Crystal  Symmetry  System  Functional  Remark  A in the step energy per length β(w) = β0 + A/w² (w = terrace width) [meV Å]
CoSi2  -  A step (close-packed, with a square microfacet) on the (111) surface, fluorite structure, unreconstructed, one layer high  RPBE on rescaled PBEsol geometries  not checked against measurements; not resolved from the numerical error  466
elemental tantalum  Im3̄m  [11̄0] step on the (110) surface, unreconstructed, one layer high  r2SCAN+rVV10 on rescaled PBEsol geometries  not checked against measurements; run without spin, though a magnetic state lies lower; not resolved from the numerical error  43
wolfram  Im3̄m  [01̄1]-oriented step edge, as found on vicinal surfaces inclined toward (100), on the (211) face, unreconstructed, one layer high  RPBE on rescaled PBEsol geometries  not checked against measurements; fitted to a few narrow terraces  -374
nickel disilicide  -  close-packed B-type step (triangular microfacet) on the (111) surface, fluorite structure, unreconstructed, one layer high  PBEsol  not checked against measurements; not converged with the slab's thickness or the k-mesh; not resolved from the numerical error  200